First-principles data

According to HSE06, a Ca atom occupying a Zr lattice site adjacent to a Cl atom occupying an O lattice site in monoclinic zirconium dioxide (charge 0, spin 1/2, on the O site with 3 Zr at a mean 2.09 Å, about C1 symmetry, nucleus: Zr with 7 O at 2.05 to 2.25 Å, 4.5 Å from the atom with the most spin) (remark: this charge is never the stable one) has a ⁹¹Zr quadrupole coupling constant C$_{Q}$ of -24.1 MHz, a η$_{EFG}$ of 0.30, a Voronoi atomic spin population ρ of 0.003 electrons, an integrated s spin density inside the atomic PAW sphere of 0.001 electrons, a PAW-sphere p spin population of the atom of 0.001 electrons and a d-orbital spin population in the atom's PAW sphere of 0.001 electrons.